MnIr (112) (P4/mmm) contact to PtO2 (010) (Pnnm) by r2SCAN+rVV10 with HSE06 band edges (remark: this method failed a lab check: a barrier's change between two metals on one substrate) → ΦBn 1.13 eV, ΦBp 0.99 eV
a-Ho2O3 in contact with Ge by r2SCAN with hybrid band edges (remark: a learned potential made the glass; this method failed its lab check; 4f levels left out) → conduction band discontinuity (barrier for electrons) 2.266 eV, valence band discontinuity (barrier for holes) 2.36 eV
film of ZrGe on InGaAs2 (110) by r2SCAN with HSE06 band edges (remark: this method failed its lab check) → ΦBn -0.10 eV, ΦBp 0.62 eV
1L-InSe/Pd (111) by r2SCAN+rVV10 with HSE06 band edges (remark: this method failed a lab check: a barrier's change between two contacts, against spectra) → ΦBn 0.66 eV, ΦBp 1.752 eV
1L-antimonene/Sc (0001) by r2SCAN+rVV10 with HSE06 band edges (remark: the sheet didn't stay whole; this method failed a lab check: a barrier's change between two contacts, against spectra) → ΦBn 1.066 eV, ΦBp 0.403 eV
film of Pt3Pb on InGaAs2 (001) by r2SCAN with HSE06 band edges (remark: this method failed its lab check) → ΦBn 0.08 eV, ΦBp 0.44 eV
Pm-3m CuAu3(100) on I41/amd Mg2NF(001) by r2SCAN+rVV10 with HSE06 band edges (remark: this method failed a lab check: a barrier's change between two metals on one substrate) → ΦBn 2.26 eV, ΦBp 1.41 eV
film of Pd3Sn on ZnO (0001) by r2SCAN with HSE06 band edges (remark: this method failed its lab check) → ΦBn 0.22 eV, ΦBp 2.28 eV